We ran HSE06 on r2SCAN geometries on an In atom (bonded to 5 O and 1 H; to 5 O without the defect; 2.04 Å from the defect) at interstitial H (charge -1; as H on metal; nearest metals Ga at 1.8 Å, Zn at 1.9 Å, In at 2.0 Å, Ga at 3.3 Å and Zn at 3.7 Å) in amorphous oxide with a metal composition of In:Ga:Zn = 2:2:1 (remark: such values missed their lab check, which had only other elements; a learned potential made the glass; usually not the lowest form at this charge; the sign means little, as η is near 1) and found that its quadrupole coupling constant C_Q of ¹¹⁵In is 214 MHz. When the reaction NH3* + Cl* → NH2* + HCl* on Si-terminated TaSi2(10-12) is calculated with RPBE//rev-vdW-DF2 (remark: not checked against measurements), the reaction energy with each species adsorbed separately is 0.63 eV. We ran optB88-vdW//r2SCAN+rVV10 on the reaction Hf(OtBu)4 → C16H35HfO4* + H* (by C-H scission; Hf(OtBu)4 = tetrakis(tert-butoxo)hafnium) at a full inhibitor layer of bis(dimethylamino)dimethylsilane (bound by SiMe2(NMe2)2 → SiC6H17N2* + ½ H2; 1.9 per nm²), less one molecule per cell, on clean Ru(0001) surface (slab cell with a surface area of 1.57 nm²) (remark: not checked against measurements) and found that its transition-state energy referenced to the reactants at infinite separation is -0.75 eV, its activation energy from the adsorbed state is 0.95 eV, its shift of the transition-state energy by the inhibitor, inhibited less uninhibited surface, each at its best site is 0.97 eV and its adsorbed-product state energy with respect to the isolated reactants is -1.37 eV. When Se-site Ti in free-standing 2H-MoSe2 single layer is calculated with DFT-HSE06 (remark: such values missed their lab check), the (1+/0) level relative to the valence band maximum is 0.28 eV, the donor ionization energy (1+/0) is 1.69 eV and the (+1/0) transition level referenced to vacuum is -5.44 eV.